DFT results

PdHg(111) [P4/mmm]/YF3(010) [Pnma]; r2SCAN+rVV10 (remark: this method failed a lab check: work of separation); work of separation 0.46 J/m^2
LiTl(110) [Pm-3m]/RuGe(110) [P213]; r2SCAN+rVV10 (remark: this method failed a lab check: work of separation); work of separation 1.99 J/m^2
P63/mmc Nb2GaC(0001) on P63/mmc Pm(0001); r2SCAN+rVV10; work of separation 3.19 J/m^2; minimum interfacial distance 2.96 Å; Φ(Nb2GaC) − Φ(Pm) 0.95 eV
Pb(001) coating on B-terminated NbB2(0001); r2SCAN+rVV10; work of separation 1.53 J/m^2; metal–substrate work of adhesion Wa (not exceeding 2σ_metal) 0.93 J/m^2; Young contact angle θY 0 deg; interface spacing 2.45 Å
Zr2Ni(110) [I4/mcm]/TiS2(0001) [P-3m1]; r2SCAN+rVV10 (remark: this method failed a lab check: work of separation); work of separation 3.01 J/m^2
Hf(0001) on ZrO2(210) (polar orthorhombic hafnia structure); r2SCAN+rVV10 (remark: this method failed its lab check); work of separation 2.16 J/m^2; metal–substrate work of adhesion Wa (not exceeding 2σ_metal) 2.16 J/m^2; Young contact angle θY 90 deg
Be(0001) coating on β-gallia-type Ga2O3(010); r2SCAN+rVV10 (remark: this method failed its lab check); work of separation 2.08 J/m^2; metal–substrate work of adhesion Wa (not exceeding 2σ_metal) 2.08 J/m^2; Young contact angle θY 88 deg
Si3Ge(112) [P-4m2] [diamond structure (110)]/SnTe(110) [Fm-3m]; r2SCAN+rVV10; work of separation 1.21 J/m^2; minimum interfacial distance 2.57 Å; interfacial dipole energy 0.43 eV
TiIr3(100) [Pm-3m]/Sn(100) [I41/amd]; r2SCAN+rVV10; work of separation 3.78 J/m^2; minimum interfacial distance 2.64 Å; Φ(TiIr3) − Φ(Sn) 1.11 eV
NbSb2(20-1) [C2/m]/HfZrO4(001) [P-1] [baddeleyite (001)]; r2SCAN+rVV10 (remark: this method failed a lab check: work of separation); work of separation 0.97 J/m^2
Mo(110) on Nb2O5(100) (B-type pentoxide structure); r2SCAN+rVV10 (remark: this method failed a lab check: a work of adhesion's change between two substrates); work of separation 2.13 J/m^2; metal–substrate work of adhesion Wa (not exceeding 2σ_metal) 2.13 J/m^2; Young contact angle θY 112 deg
Rh(111) coating on WSi2(110); r2SCAN+rVV10 (remark: this method failed its lab check); work of separation 5.36 J/m^2; metal–substrate work of adhesion Wa (not exceeding 2σ_metal) 5.34 J/m^2; Young contact angle θY 0 deg
RbN3(112) [I4/mcm]/LaOBr(001) [P4/nmm]; r2SCAN+rVV10; work of separation 0.27 J/m^2; minimum interfacial distance 2.75 Å; interfacial dipole energy -0.87 eV
SiSe2(110) [Ibam]/SrHfO3(010) [Pnma]; r2SCAN+rVV10; work of separation 0.35 J/m^2; minimum interfacial distance 2.98 Å; interfacial dipole energy -0.30 eV
Os(0001) coating on Sr-terminated SrHfO3(010); r2SCAN+rVV10 (remark: this method failed a lab check: a work of adhesion's change between two substrates); work of separation 0.95 J/m^2; metal–substrate work of adhesion Wa (not exceeding 2σ_metal) 0.95 J/m^2; Young contact angle θY 138 deg
Ca2GeO4(101) [Pnma]/ZrSiO4(100) [I41/amd]; r2SCAN+rVV10; work of separation 1.54 J/m^2; minimum interfacial distance 2.05 Å; interfacial dipole energy -2.41 eV